Simulation summary

AgGa5S4Se4 [P-42m] was studied in r2SCAN, where its volume equals 23.5 Å³/atom.

Within SevenNet-l3i5 (machine-learned potential), ZnAlNO [Pca21] is found to have a lowest optical phonon at the zone centre (negative if imaginary) of 117.1 cm⁻¹.

Within HSE06, tetragonal Rh4Ni [I4/m] (P = 5 GPa) (remark: without LO-TO splitting) is found to have a highest zone-center phonon frequency of 233 cm-1.

Within HSE06, cubic Gd3GaC [Pm-3m] (remark: without LO-TO splitting) is found to have a highest zone-center phonon frequency of 272 cm-1.

Within AM05, trigonal RbSrRhF6 [P312] is found to have a formation energy of -2.63 eV/atom.

Within r2SCAN+rVV10, Mg4PtAu3Ga2 [C2] (remark: doubtful: it includes the strain energy of another functional's geometry) is found to have an energy of mixing from Mg2Pt2Ga and Mg2Au2Ga in the Immm structure of 0.097 meV/atom.

Hg3Sb2AsP3 [Cm] was studied in rVV10, where its formation energy equals 0.09 eV/atom.

As4SeS [P-1] was studied in rVV10 (remark: without LO-TO splitting), where its highest zone-center phonon frequency equals 342 cm-1.

Within r2SCAN, orthorhombic ScWB2 [Amm2] is found to have a formation energy of -0.58 eV/atom.

Within TASK, NaLiAgP [F-43m] is found to have a theoretical band gap of 1.38 eV.

orthorhombic KAuO2 [Cmcm] (-0.75% biaxial strain parallel to (001)) was studied in PBEsol+D3(BJ), where its theoretical smallest direct gap equals 1.895 eV.

tetragonal SrTiGe [P4/nmm] was studied in SevenNet-0 (machine-learned potential) (remark: doubtful: it relaxed to a cell whose proportions differ from the given one's by over 8%; without LO-TO splitting), where its highest zone-center phonon frequency equals 244 cm-1.